Calculated properties

At the SevenNet-l3i5 (machine-learned potential) level, BaCuBSe3 (space group C2/m) shows an enthalpy of formation of -0.77 eV/atom.
At the PET-OMat-S (machine-learned potential) level, Tl2HfCl4I2 (space group C2/m) shows an enthalpy of formation of -1.48 eV/atom.
According to DFT (PBEsol), Ti4Nb2CN5 (space group C2/m) has an enthalpy of formation of -1.56 eV/atom.
According to r2SCAN-L, Ag4Al (space group I4/m) (remark: doubtful: it includes the strain energy of another functional's geometry) has an enthalpy of formation of -0.01 eV/atom.
At the DFT (PBEsol) level, ScTeSe (space group Cmcm) shows an enthalpy of formation of -1.24 eV/atom.
At the r2SCAN meta-GGA level, V2HfMoO8 (space group Cmm2) (remark: doubtful: it includes the strain energy of another functional's geometry) shows an enthalpy of formation of -2.78 eV/atom.
According to DFT (PBEsol), Hf4O2N3 (space group Cm) has an enthalpy of formation of -2.34 eV/atom.
According to r2SCAN meta-GGA, ZrVO4 (space group C2/m) has an enthalpy of formation of -3.13 eV/atom.